Compound & Space group & Functional & Absorption threshold for vertical transitions at α = 1 μm⁻¹ [eV] & Computed onset–gap separation (E$_{onset}$ − E$_{gap}$) [eV] & Absorption threshold for vertical transitions at α = 10 μm⁻¹ [eV] & Optical absorption coefficient for vertical transitions at a wavelength of 589 nm [per μm] & η$_{max}$ of an ideal 0.5 μm thick solar cell (direct transitions only) [%] \\
\hline
triclinic C$_{10}$H$_{16}$BrN$_{2}$S$_{4}$Sb & P$\bar{1}$ & r²SCAN+rVV10 shifted to the HSE06 gap & 3.62 & 0.08 & 3.96 & 0.00 & 0.8 \\
F6 K1 Rb5 & C2/m & r²SCAN shifted to the HSE06 gap & 7.82 & 0.10 & 8.75 & 0.00 & 0.0 \\
monoclinic Zn$_{2}$K$_{2}$O$_{3}$ & P2$_{1}$/c & r²SCAN shifted to the HSE06 gap & 3.21 & 0.06 & 4.01 & 0.00 & 2.7 \\
trigonal Ba$_{3}$Zn$_{3}$TeO$_{14}$P$_{2}$ & P321 & r²SCAN shifted to the HSE06 gap & 5.67 & 0.68 & 6.07 & 0.00 & 0.0 \\
hexagonal close-packed Xe & - & r²SCAN shifted to the HSE06 gap with spin–orbit coupling & 6.97 & 0.01 & 8.11 & 0.00 & 0.0 \\
rhombohedral NpAc$_{3}$Rb$_{3}$S$_{8}$ & R$\bar{3}$m & r²SCAN+rVV10 shifted to the HSE06 gap & 3.06 & 0.35 & 4.11 & 0.00 & 2.2 \\
trigonal InMnTlF$_{6}$ & P$\bar{3}$1c & r²SCAN+U shifted to the HSE06 gap & 5.09 & 0.81 & 6.20 & 0.00 & 0.0 \\
monoclinic BaSiS$_{3}$ & C2/c & r²SCAN+rVV10 shifted to the HSE06 gap & 4.11 & 0.27 & 4.59 & 0.00 & 0.0 \\
rhombohedral Cs$_{2}$ZrI$_{6}$O$_{18}$ & R$\bar{3}$ & r²SCAN shifted to the HSE06 gap & 4.97 & 0.22 & 5.00 & 0.00 & 0.0 \\
SnAs2O4 & P21/c & r²SCAN shifted to the HSE06 gap & 3.54 & 0.08 & 4.23 & 0.00 & 1.1 \\
triclinic C$_{20}$H$_{34}$N$_{6}$NiO$_{4}$ & P$\bar{1}$ & r²SCAN+rVV10 shifted to the HSE06 gap & 3.02 & 0.06 & 5.67 & 0.00 & 1.0 \\
RbIn(CO3)2 & R-3 & r²SCAN shifted to the HSE06 gap & 6.06 & 0.72 & 6.49 & 0.00 & 0.0 \\
triclinic C$_{7}$H$_{5}$NOS & P$\bar{1}$ & r²SCAN+rVV10 shifted to the HSE06 gap & 3.68 & 0.02 & 3.93 & 0.00 & 0.6 \\
tetragonal NpCaNa$_{2}$F$_{8}$ & I$\bar{4}$m2 & r²SCAN shifted to the HSE06 gap & 6.98 & 2.86 & 7.18 & 0.00 & 0.0 \\
K5AtCl4 & R-3m & r²SCAN shifted to the HSE06 gap with spin–orbit coupling & 3.96 & 0.96 & 5.42 & 0.00 & 2.0 \\
trigonal CdSr$_{2}$Br$_{6}$ & P$\bar{3}$ & r²SCAN+rVV10 shifted to the HSE06 gap & 4.08 & 0.19 & 4.50 & 0.00 & 0.0 \\